First-principles data

CoAu2AgSn4 [P2/m] | DFT (PBEsol) | density of states N(E) averaged over approximately E_F ± 0.2 eV: 0.535 states/eV per atom | spin polarization near the Fermi level: -6.27 % | maximum spin magnetic moment on a single atom: 0.324 Bohr magnetons
ordered Hf0.5Zr0.5WP2 [Pmm2], -1.5% isotropic strain within the (010) plane | SCAN (remark: doubtful) | density of states N(E) averaged over approximately E_F ± 0.2 eV: 0.114 states/eV per atom
CrWB2 [Amm2] | DFT (PBEsol) | density of states N(E) averaged over approximately E_F ± 0.2 eV: 0.573 states/eV per atom | Fermi-surface average of v_F: 4.164 10⁵ m/s
hcp hafnium [P63/mmc] | TPSS | density of states N(E) averaged over approximately E_F ± 0.2 eV: 0.785 states/eV per atom | Fermi-surface average of v_F: 4.020 10⁵ m/s